| crystal | system | method | remark | result |
|---|---|---|---|---|
| N solute at the Σ9 (221)[1-10] STGB in bcc Mo | interstitial segregant, 1.12 atoms/nm² of boundary | LAK + Landauer transport | the same calculation in r2SCAN missed its lab check on pure metals' clean boundaries; may not be converged | RA_doped − RA_clean 0.042 fΩ m²; resistance-area product 0.986 fΩ m²; ⟨R⟩, average electron reflection probability 53.2 %; Landauer–Büttiker conductance per unit area 0.5391 ×10¹⁵ S/m² |
| interstitial C solute at the asymmetric 53° boundary with planes (12 -10 -2 3) and (-4 -6 10 13) in hcp Ru | stability rank 117 (of 123 sites, from the most stable down) by ML interatomic potential, 0.77 solute atoms per nm² of area | r²SCAN + Landauer transport | this method missed its lab check on pure metals' clean boundaries | RA_doped − RA_clean 0.016 fΩ m²; resistance-area product 0.803 fΩ m²; mean electron reflection probability for incidence from the (12 -10 -2 3) grain 52.4 %; mean electron reflection probability for incidence from the (-4 -6 10 13) grain 59.6 %; Landauer–Büttiker conductance per unit area 0.6976 ×10¹⁵ S/m² |
| Mn at the (221)[1-10] Σ9 STGB of fcc Cu | substituted for Cu, areal solute concentration 1.3 atoms/nm² | r²SCAN + Landauer transport | this method missed its lab check on pure metals' clean boundaries; the functionals differ widely on the added resistance; what a magnetic solute adds depends strongly on the functional; may not be converged | RA_doped − RA_clean 0.014 fΩ m²; resistance-area product 0.264 fΩ m²; ⟨R⟩, average electron reflection probability 23.1 %; Landauer–Büttiker conductance per unit area 0.8764 ×10¹⁵ S/m² |